DFT results

[r2SCAN+rVV10] AgAuTe2Se2 (P2/c, No. 13): electrons per atom (filled shells, Ag 4d) = 9.8, band centre from the Fermi level (filled shells, Ag 4d) = -4.22 eV, electrons per atom (filled shells, Au 5d) = 9.5, band centre from the Fermi level (filled shells, Au 5d) = -5.14 eV, electrons per atom (filled shells, Te 5s) = 1.9, band centre from the Fermi level (filled shells, Te 5s) = -11.54 eV
[r2SCAN+rVV10] Sr2PtBiN (P4/mmm, No. 123): electrons per atom (filled shells, Pt 5d) = 8.5, band centre from the Fermi level (filled shells, Pt 5d) = -3.76 eV, electrons per atom (filled shells, Bi 6s) = 1.8, band centre from the Fermi level (filled shells, Bi 6s) = -10.43 eV, electrons per atom (filled shells, Bi 6p) = 4.5, band centre from the Fermi level (filled shells, Bi 6p) = -1.78 eV
[r2SCAN] LaMgCu5 (Pnma, No. 62): electrons per atom (filled shells, La 5d) = 2.8, band centre from the Fermi level (filled shells, La 5d) = -2.55 eV, electrons per atom (filled shells, La 4f) = 0.2, band centre from the Fermi level (filled shells, La 4f) = -1.96 eV, electrons per atom (filled shells, Cu 3d) = 9.8, band centre from the Fermi level (filled shells, Cu 3d) = -3.10 eV
[r2SCAN+U] Cr2Ti5O13 (P-1, No. 2): electrons per atom (filled shells, Cr 3d) = 4.1, band centre from the valence band top (filled shells, Cr 3d) = -2.52 eV, electrons per atom (filled shells, Ti 3d) = 1.8, band centre from the valence band top (filled shells, Ti 3d) = -4.46 eV, electrons per atom (filled shells, O 2p) = 4.9, band centre from the valence band top (filled shells, O 2p) = -3.69 eV
[r2SCAN] La8CoAg2 (C2/m, No. 12): electrons per atom (filled shells, Ag 4d) = 9.7, band centre from the Fermi level (filled shells, Ag 4d) = -5.31 eV
[r2SCAN+rVV10] RbHgICl2 (Pmmn, No. 59): electrons per atom (filled shells, Cl 3p) = 5.7, band centre from the valence band top (filled shells, Cl 3p) = -1.62 eV
[r2SCAN] FeCo2GaN (P4/mmm, No. 123): electrons per atom (filled shells, Ga 4p) = 2.5, band centre from the Fermi level (filled shells, Ga 4p) = -4.00 eV, electrons per atom (filled shells, N 2p) = 4.2, band centre from the Fermi level (filled shells, N 2p) = -7.23 eV
[r2SCAN] TaNi3S4 (P-43m, No. 215): electrons per atom (filled shells, Ni 3d) = 8.7, band centre from the Fermi level (filled shells, Ni 3d) = -1.86 eV, electrons per atom (filled shells, Ta 5d) = 4.2, electrons per atom (filled shells, S 3p) = 4.5, band centre from the Fermi level (filled shells, S 3p) = -4.28 eV
[r2SCAN] YMg2Ni2 (I4/mmm, No. 139): electrons per atom (filled shells, Y 4d) = 2.2, band centre from the Fermi level (filled shells, Y 4d) = -2.22 eV, electrons per atom (filled shells, Ni 3d) = 9.0, band centre from the Fermi level (filled shells, Ni 3d) = -1.74 eV
[r2SCAN] CeNCl (P4/nmm, No. 129): electrons per atom (filled shells, Ce 5d) = 1.8, band centre from the valence band top (filled shells, Ce 5d) = -2.83 eV, electrons per atom (filled shells, Ce 4f) = 1.0, band centre from the valence band top (filled shells, Ce 4f) = -0.87 eV, electrons per atom (filled shells, N 2p) = 3.7, band centre from the valence band top (filled shells, N 2p) = -1.36 eV
[r2SCAN+rVV10] NaCa2AcS4 (P2/m, No. 10): electrons per atom (filled shells, Ac 6d) = 1.9, electrons per atom (filled shells, Ac 5f) = 0.5, band centre from the valence band top (filled shells, Ac 5f) = -2.30 eV, electrons per atom (filled shells, S 3p) = 5.1, band centre from the valence band top (filled shells, S 3p) = -1.36 eV
[r2SCAN] Ca4Pd3Au (Pmm2, No. 25): electrons per atom (filled shells, Pd 4d) = 9.7, band centre from the Fermi level (filled shells, Pd 4d) = -2.68 eV, electrons per atom (filled shells, Au 5d) = 9.8, band centre from the Fermi level (filled shells, Au 5d) = -5.00 eV
[r2SCAN+rVV10] Ba3Te2F2 (C2/m, No. 12): electrons per atom (filled shells, Ba 5p) = 6.0, band centre from the valence band top (filled shells, Ba 5p) = -12.76 eV, electrons per atom (filled shells, Te 5s) = 1.9, band centre from the valence band top (filled shells, Te 5s) = -9.43 eV, electrons per atom (filled shells, Te 5p) = 5.3, band centre from the valence band top (filled shells, Te 5p) = -1.11 eV
[r2SCAN] La2Pd2Ge (C2/c, No. 15): electrons per atom (filled shells, La 5d) = 2.1, band centre from the Fermi level (filled shells, La 5d) = -2.51 eV, electrons per atom (filled shells, La 4f) = 0.2, band centre from the Fermi level (filled shells, La 4f) = -2.07 eV, electrons per atom (filled shells, Pd 4d) = 9.2, band centre from the Fermi level (filled shells, Pd 4d) = -3.50 eV
[r2SCAN] TaRh3Zn2 (Cmmm): electrons per atom (filled shells, Ta 5d) = 3.8, band centre from the Fermi level (filled shells, Ta 5d) = -3.93 eV, electrons per atom (filled shells, Rh 4d) = 8.5, band centre from the Fermi level (filled shells, Rh 4d) = -3.20 eV, electrons per atom (filled shells, Zn 3d) = 10, band centre from the Fermi level (filled shells, Zn 3d) = -7.49 eV
[r2SCAN] Zn5Al4 (I4/mmm, No. 139): electrons per atom (filled shells, Zn 3d) = 10, band centre from the Fermi level (filled shells, Zn 3d) = -7.95 eV, electrons per atom (filled shells, Al 3p) = 2.8, band centre from the Fermi level (filled shells, Al 3p) = -4.45 eV